Calculated properties

1. As3La6PS2 in C2/m: r²SCAN+rVV10 average Bader volume of La 22.8 Å^3, average Bader volume of As 34.4 Å^3, average Bader volume of P 32.7 Å^3, average Bader volume of S 30.1 Å^3
2. C13H13Cl3CuN4O2 in P-1: r²SCAN+rVV10 average Bader volume of Cu 11.6 Å^3, average Bader volume of C 9.6 Å^3, average Bader volume of O 18.9 Å^3, average Bader volume of N 13.0 Å^3, average Bader volume of H 4.1 Å^3, average Bader volume of Cl 30.6 Å^3
3. Al6Pd4Sr in P-6m2: r²SCAN average Bader volume of Sr 17.9 Å^3, average Bader volume of Pd 28.6 Å^3, average Bader volume of Al 9.5 Å^3
4. HfPt4Si2Y in Amm2: r²SCAN average Bader volume of Y 13.2 Å^3, average Bader volume of Hf 13.2 Å^3, average Bader volume of Pt 21.0 Å^3, average Bader volume of Si 10.9 Å^3
5. BaPdZn in P-6m2: r²SCAN average Bader volume of Ba 28.2 Å^3, average Bader volume of Pd 29.6 Å^3, average Bader volume of Zn 22.0 Å^3
6. Mn2Pt3Zn in P4/mmm: r²SCAN average Bader volume of Mn 10.2 Å^3, average Bader volume of Pt 18.8 Å^3, average Bader volume of Zn 10.2 Å^3
7. AuMg2SrZn in I4mm: r²SCAN average Bader volume of Sr 20.6 Å^3, average Bader volume of Mg 9.3 Å^3, average Bader volume of Au 43.1 Å^3, average Bader volume of Zn 36.6 Å^3
8. IrNbNi2 in Cmcm: r²SCAN average Bader volume of Nb 11.8 Å^3, average Bader volume of Ni 11.3 Å^3, average Bader volume of Ir 17.8 Å^3
9. C14H8Cl2O2 in P2/c: r²SCAN+rVV10 average Bader volume of C 9.8 Å^3, average Bader volume of H 5.9 Å^3, average Bader volume of O 16.8 Å^3, average Bader volume of Cl 30.7 Å^3
10. La4RhTe3 in P2/c: r²SCAN+rVV10 average Bader volume of La 24.3 Å^3, average Bader volume of Rh 35.0 Å^3, average Bader volume of Te 43.0 Å^3
11. Ag3CuSn4Sr2 in P-4m2: r²SCAN average Bader volume of Sr 20.7 Å^3, average Bader volume of Cu 19.0 Å^3, average Bader volume of Ag 24.8 Å^3, average Bader volume of Sn 28.3 Å^3
12. CoFeGeMn in F-43m: r²SCAN average Bader volume of Mn 10.8 Å^3, average Bader volume of Fe 11.3 Å^3, average Bader volume of Co 11.7 Å^3, average Bader volume of Ge 14.7 Å^3
13. Hf2Ti3Zn3 in Pmmm: r²SCAN average Bader volume of Hf 18.2 Å^3, average Bader volume of Ti 14.0 Å^3, average Bader volume of Zn 19.6 Å^3
14. Nb4In2CN in P-3m1: r²SCAN average Bader volume of Nb 14.6 Å^3, average Bader volume of In 22.8 Å^3, average Bader volume of C 11.4 Å^3, average Bader volume of N 10.1 Å^3
15. Br4InLi in P-42c: r²SCAN+rVV10 average Bader volume of Li 3.8 Å^3, average Bader volume of In 19.2 Å^3, average Bader volume of Br 41.0 Å^3
16. Ca3GaAlSi2 in Imm2: r²SCAN average Bader volume of Ca 15.3 Å^3, average Bader volume of Ga 28.3 Å^3, average Bader volume of Al 15.8 Å^3, average Bader volume of Si 38.9 Å^3
17. C15H23NO5 in P1: r²SCAN+rVV10 average Bader volume of C 8.3 Å^3, average Bader volume of H 6.3 Å^3, average Bader volume of O 14.9 Å^3, average Bader volume of N 13.1 Å^3
18. PdScSr in P4/nmm: r²SCAN average Bader volume of Sr 24.7 Å^3, average Bader volume of Sc 13.7 Å^3, average Bader volume of Pd 45.7 Å^3
19. 1T-Gd2CCl2 in P-3m1: r²SCAN+rVV10 average Bader volume of Gd 16.4 Å^3, average Bader volume of C 19.8 Å^3, average Bader volume of Cl 29.7 Å^3
20. GaLaMg2Pt in I4mm: r²SCAN average Bader volume of La 23.4 Å^3, average Bader volume of Mg 7.5 Å^3, average Bader volume of Pt 38.4 Å^3, average Bader volume of Ga 34.0 Å^3
21. Ba2InRh3Sn4 in P-4m2: r²SCAN average Bader volume of Ba 25.9 Å^3, average Bader volume of Rh 24.6 Å^3, average Bader volume of In 23.6 Å^3, average Bader volume of Sn 24.4 Å^3
22. KO8V4 in C2/m: r²SCAN+U average Bader volume of K 18.0 Å^3, average Bader volume of V 7.1 Å^3, average Bader volume of O 12.4 Å^3
23. Cr4GaS8 in F-43m: r²SCAN average Bader volume of Ga 12.9 Å^3, average Bader volume of Cr 9.5 Å^3, average Bader volume of S 23.8 Å^3
24. ScZnZr6 in Amm2: r²SCAN average Bader volume of Sc 13.3 Å^3, average Bader volume of Zr 23.6 Å^3, average Bader volume of Zn 24.0 Å^3
25. CsMnCl3·2H2O in Pcca: r²SCAN+U average Bader volume of Cs 37.7 Å^3, average Bader volume of Mn 11.0 Å^3, average Bader volume of O 18.7 Å^3, average Bader volume of H 2.1 Å^3, average Bader volume of Cl 31.8 Å^3
26. C10H18Cu3N4O16P4 in P-1: r²SCAN+rVV10 average Bader volume of N 12.1 Å^3, average Bader volume of H 3.5 Å^3, average Bader volume of Cu 11.1 Å^3, average Bader volume of C 8.9 Å^3, average Bader volume of P 3.4 Å^3, average Bader volume of O 15.2 Å^3
27. CuRaSe3Y in Cmcm: r²SCAN+rVV10 average Bader volume of Ra 30.1 Å^3, average Bader volume of Y 14.9 Å^3, average Bader volume of Cu 14.7 Å^3, average Bader volume of Se 32.8 Å^3
28. Y8Si3PS4 in R-3m: r²SCAN average Bader volume of Y 15.6 Å^3, average Bader volume of Si 32.8 Å^3, average Bader volume of P 30.9 Å^3, average Bader volume of S 29.0 Å^3
29. Fe4Si4Ti3 in Immm: r²SCAN average Bader volume of Ti 10.1 Å^3, average Bader volume of Fe 12.8 Å^3, average Bader volume of Si 16.2 Å^3
30. Mg4PdGa2 in Cmmm: r²SCAN average Bader volume of Mg 7.4 Å^3, average Bader volume of Pd 34.7 Å^3, average Bader volume of Ga 33.5 Å^3
31. Au2Ga3Sc3 in P-62m: r²SCAN average Bader volume of Sc 11.2 Å^3, average Bader volume of Au 26.0 Å^3, average Bader volume of Ga 22.0 Å^3
32. PdY2Zn16 in R3m: r²SCAN average Bader volume of Y 16.3 Å^3, average Bader volume of Pd 18.8 Å^3, average Bader volume of Zn 15.1 Å^3